| crystal | space group | case | method | remark | result |
|---|---|---|---|---|---|
| trigonal Ge2HgS2Te | P-3m1, trigonal | at 1.5 GPa | DFT (r2SCAN) | - | density of states within about 0.2 eV of the Fermi level 0.160 states/eV per atom |
| hexagonal Mn5Ta | P-62m, hexagonal | - | DFT (PBEsol) | - | density of states within about 0.2 eV of the Fermi level 1.381 states/eV per atom; spin polarisation near the Fermi level -23.61 %; largest spin moment on one atom 1.087 μB |
| trigonal Ru2Mn | P-3m1, trigonal | on the lattice of Fe2Mn | hybrid DFT (HSE06) | - | calculated band gap 0.0 eV |
| tetragonal Cs2NiBr5 | P4/mmm, tetragonal | - | r2SCAN+rVV10 | doubtful | hole mass (harmonic mean over directions) 1.085 m_e |
| Sc3PS2 | C2/c | - | rMS-RPBEl | doubtful: it includes the strain energy of another functional's geometry | formation energy -1.8 eV/atom |
| Cs3SO4Br | P-43m | - | DFT (r2SCAN) | doubtful | hole mass (harmonic mean over directions) 7.712 m_e |
| orthorhombic FeSn2 | Fddd, orthorhombic | - | hybrid DFT (HSE06) | - | formation energy 0.1 eV/atom |
| triclinic CuV2O6 | P-1, triclinic | -2.4% biaxial strain in the (001) plane, other dimensions held | hybrid DFT (HSE06) | - | mean distance to the nearest neighbour 1.711 Å; shortest distance from V to its first shell of neighbours 1.626 Å; longest distance from V to its first shell of neighbours 1.995 Å |
| Sc2TaNbO8 | Pnc2 | - | DFT (r2SCAN) | - | formation energy -3.4 eV/atom |
| orthorhombic ZrGeSiN4 | Imma, orthorhombic | +1% biaxial strain in the (001) plane | DFT (PBEsol) | - | energy relative to the unstrained cell 2.638 meV/atom; mean in-plane stress, positive in tension 3.922 GPa |
| cubic C4H12Br4FeP | F-43m, cubic | - | HSE06+D3 | - | largest spin moment on one atom 3.949 μB |
| triclinic K2CaTiSe4 | P1, triclinic | - | PET-OMat-S (machine-learned potential) | - | volume 28 Å³/atom |
| hexagonal TaWMo2Co12 | P-6m2, hexagonal | - | PET-OMat-S (machine-learned potential) | without LO-TO splitting | highest zone-center phonon frequency 291 cm-1 |
| ilmenite-type ZnSnO3 | R-3 | -1% uniaxial strain along [0001] | PBEsol+D3 | - | hole mass (harmonic mean over directions) 2.282 m_e; energy relative to the unstrained cell 0.597 meV/atom; uniaxial stress, positive in tension -1.684 GPa |
| hexagonal Nb3Ni2 | P6_3/mmc, hexagonal | +1.12% shear strain between [11-20] and [0001] | vdW-DF2 | - | density of states within about 0.2 eV of the Fermi level 1.280 states/eV per atom |
| Ru7Al | I4/mmm | - | SevenNet-l3i5 (machine-learned potential) | - | formation energy 0.0 eV/atom |